1. SrPdCu (Imma): r²SCAN CIELAB lightness L* 79, CIE a* -1, color parameter b* 4, C* 4
2. TaNb (Pm-3m): r²SCAN DOS at the Fermi level (SOC included) 1.35 per eV per atom, E_coh (SOC) 6.93 eV per atom
3. C26H29NO6 (P1): HSE computed band gap 4.60 eV
4. Sc2Pt4InSi (Amm2): r²SCAN unscreened intraband plasma energy 3.25 eV, smallest principal Drude plasma energy ħω_p 2.21 eV, lowest-energy plasmon 12.74 eV, solar absorptance α_s (opaque) 48 %, fraction of daylight transmitted by a 10-nm-thick film 26 %, energy width ΔE of the hyperbolic window 0.25 eV